Computed values

PBEsol predicts that the (10-10) surface of AlCu (space group R-3m) (4.0 Å film) has a density of states within about 0.2 eV of the Fermi level of 0.476 states/eV per atom.
PBEsol gives a W-on-Ta substitution in alumotantite (AlTaO4) (1 of 8 replaced) a net spin moment of the cell of 1 μB and a largest spin moment on one atom of 0.361 μB.
PBEsol gives Ta8Co3Ni (space group P422, No. 89) a density of states within about 0.4 eV of the Fermi level of 0.922 states/eV per atom.
PBEsol gives a Hg-on-Al substitution (next to 8 Al and 4 Ga) in ordered Ga0.25Al0.75 (space group Cmmm, No. 65) (1 of 24 replaced) a density of states within about 0.4 eV of the Fermi level of 0.395 states/eV per atom.
PBE gives the (11-20) surface of NiFe (space group R-3m) (6.3 Å film) a work function of 4.22 eV.
r2SCAN gives a neutral Ba interstitial in BaTiO3 (space group Pm) (30-atom cell, from the pure elements) (remark: doubtful: it includes the strain energy of another functional's geometry) a formation energy of 8.38 eV.
PBEsol predicts that the Fe2O3(0001) surface (space group R-3c, No. 167) (6.6 Å thick film) has a mean distance to the nearest neighbour of 1.837 Å, a distance between the film's outermost nuclei of 5.163 Å and a shortest distance between two atoms of 1.802 Å.
MACE-MPA-0 (machine-learned potential) gives a neutral N interstitial in MnP-type FeP (space group Pnma) (32-atom cell, Fe-rich) a formation energy of 2.09 eV.
PBEsol+D3(BJ) predicts that the (010) surface of InGa4PSb4 (space group Cm) (8.6 Å film) has an ionization energy of 4.58 eV.
PBE gives In4ScAlN6 (space group Cm, No. 8) a mean distance from Al to its 4 nearest neighbours of 1.960 Å and a mean distance from Sc to its 4 nearest neighbours of 2.101 Å.
PBE+D3(BJ) gives a neutral H interstitial in TaSnS4 (space group P-3m1) (24-atom cell, from the pure elements) a formation energy of 0.80 eV.
PBEsol gives the CdAs2O6(11-20) surface (space group P-31m, No. 162) (9.8 Å thick film) an electron affinity of 6.22 eV.
SevenNet-0 (machine-learned potential) predicts that a neutral Mo vacancy in TiNb2MoN4 (space group P2/m) (32-atom cell, from the pure elements) has a formation energy of 0.61 eV.
PBEsol predicts that the (001) surface of AgP2 (space group P21/c) (3.6 Å film) has a mean distance to the nearest neighbour of 2.233 Å, a distance between the film's outermost nuclei of 2.079 Å and a shortest distance between two atoms of 2.107 Å.
MACE-MPA-0 (machine-learned potential) predicts that MgCdIn3AlO8 (space group R3m) has a shear modulus (Hill average) of 54.39 GPa, a Young's modulus (Hill average) of 143.5 GPa, a highest zone-centre vibration of the computed cell of 620.9 cm⁻¹ and an energy of mixing from Mg2In3AlO8 and Cd2In3AlO8 in the R-3m structure of 9.738 meV/atom.
LDA predicts that the neutral La vacancy in LaPb3 (space group P4/mmm, No. 123) (+1% biaxial (001) strain, 32-atom supercell, La-rich conditions) (remark: doubtful: it includes the strain energy of another functional's geometry) has a formation energy of 2.53 eV.
LDA predicts that a Zr-on-Hf substitution (site 1 of 3) in Hf5NbC2N4 (space group P-3m1, No. 164) (Zr doping level: 20%) has a density of states within about 0.4 eV of the Fermi level of 0.294 states/eV per atom.
HSE06 gives Ga substituting for Si in Cd2GeSiO6 (space group R3) (1 in 4) a calculated widest gap near the Fermi level of 3.328 eV, a calculated gap between filled and empty levels of 0.000 eV, a net spin moment of the cell of 1 μB and a largest spin moment on one atom of 0.106 μB.
LAK predicts that the YLuN2(110) surface (space group P4/mmm, No. 123) (4.7 Å thick film) (remark: doubtful: it includes the strain energy of another functional's geometry) has a surface energy of 1.00 J/m2.
PBEsol gives a Ge-on-In substitution in half-Heusler LiInSn (space group F-43m, No. 216) (1 of 8 replaced) (remark: doubtful: it includes the strain energy of another functional's geometry) a substitution energy of 0.70 eV.
PET-OMat-S (machine-learned potential) gives the ordered Hf0.5Zr0.5Se2(11-20) surface (space group R-3m, No. 166) (4.9 Å thick film) a surface energy of -0.18 J/m2.
PBE gives the PtNi6(100) surface (space group C2/m, No. 12) (5.0 Å thick film) a work function of 4.16 eV.
SevenNet-l3i5+D3(BJ) (machine-learned potential) gives a sheet of Bi2Sb2Se3S3 (space group Cm) (1 layer) a cleavage energy of 0.41 J/m2.
LDA gives the LuIn3(111) surface (space group Pm-3m, No. 221) (5.2 Å thick film) a work function of 3.89 eV.
LDA predicts that Ta3Ti (space group Fm-3m) (remark: doubtful: it includes the strain energy of another functional's geometry) has an energy of mixing from Ta and Ti in the Im-3m structure of 17.72 meV/atom.
r2SCAN gives the (001) surface of Ge2Si3 (space group C2/m) (16.0 Å film, hydrogen-capped) an electron affinity of 3.69 eV.
PBEsol predicts that the beta-GaAlO3(100) surface (5.8 Å thick film) has a surface energy of 0.73 J/m2.
PBE predicts that ordered Sn0.5Si0.5O2 (space group C2221, No. 20) has a lattice constant a of 7.442 Å, a lattice constant b of 7.450 Å and a lattice constant c of 7.577 Å.
SevenNet-l3i5 (machine-learned potential) gives a neutral Cu interstitial in ordered Sn0.2Si0.8C (space group R3m, No. 160) (40-atom cell, μ_i = μ_i(pure element)) a formation energy of 3.09 eV.
RPBE gives the Sc3InAlN5(110) surface (space group I4mm, No. 107) (4.4 Å thick film) an electron affinity of 2.47 eV.
LDA predicts that a P-on-O substitution (site 2 of 3) in CO2 (space group Ima2, No. 46) (P doping level: 12.5%) has a net spin moment of the cell of 1 μB and a largest spin moment on one atom of 0.773 μB.
PBEsol gives a slab cut parallel to the (111) plane of PdAu3 (around 9 angstroms thick, outermost gold swapped out for iron) a calculated band gap of 0.00 eV.